DFT results

Within DFT (PBEsol), MgN2 (I4/mmm) is found to have a density of states within about 0.2 eV of the Fermi level of 0.506 states/eV per atom and a mean Fermi velocity of 4.292 10⁵ m/s.
Within DFT (PBE), In4NP2Sb (P-4m2) (remark: doubtful) is found to have a density of states within about 0.2 eV of the Fermi level of 0.105 states/eV per atom.
Mn2Pt3Ni3 (Pmmm) was studied in DFT (PBE), where its density of states within about 0.2 eV of the Fermi level equals 0.926 states/eV per atom, its spin polarisation near the Fermi level equals 15.20 % and its largest spin moment on one atom equals 3.376 μB.
Within DFT (PBE), titanium monosilicide (Cmmm) (+1.5% uniaxial strain along [001], other dimensions held) is found to have a density of states within about 0.2 eV of the Fermi level of 0.595 states/eV per atom, an energy relative to the unstrained cell of 2.246 meV/atom and a uniaxial stress, positive in tension of 3.474 GPa.
Sc6CdB2Sb (P4/mmm) (+1.2% uniaxial strain along [001]) was studied in DFT (PBEsol), where its density of states within about 0.2 eV of the Fermi level equals 0.720 states/eV per atom, its energy relative to the unstrained cell equals 1.436 meV/atom and its uniaxial stress, positive in tension equals 2.100 GPa.
Pt2Si3C3Sn2 (R3m) was studied in DFT-LDA, where its density of states within about 0.2 eV of the Fermi level equals 0.210 states/eV per atom.
Within r2SCAN+SOC, a sheet of ZrSnSe4 is found to have a density of states within about 0.2 eV of the Fermi level of 0.120 states/eV per atom and a mean in-plane Young's modulus of the sheet of 52.76 N/m.
AuPd3Sn4 (C2/m) (on the lattice of AuCu3Sn4) was studied in DFT (PBE), where its density of states within about 0.2 eV of the Fermi level equals 0.395 states/eV per atom.
Within DFT (PBEsol), ordered NiSi0.25Ge0.75 (Pm) (+2% biaxial strain in the (001) plane) is found to have a density of states within about 0.2 eV of the Fermi level of 0.273 states/eV per atom, an energy relative to the unstrained cell of 7.425 meV/atom and a mean in-plane stress, positive in tension of 4.492 GPa.
CoPdFe (P-3m1) was studied in r2SCAN meta-GGA, where its density of states within about 0.2 eV of the Fermi level equals 0.666 states/eV per atom, its spin polarisation near the Fermi level equals -60.10 % and its largest spin moment on one atom equals 3.097 μB.
MoGeSi (I4mm) was studied in LDA (VWN), where its density of states within about 0.2 eV of the Fermi level equals 0.134 states/eV per atom.
Within DFT-LDA, TaW2N3 (P-6m2) (-2% biaxial strain in the (0001) plane) is found to have a density of states within about 0.2 eV of the Fermi level of 0.385 states/eV per atom, an energy relative to the unstrained cell of 19.96 meV/atom and a mean in-plane stress, positive in tension of -16.19 GPa.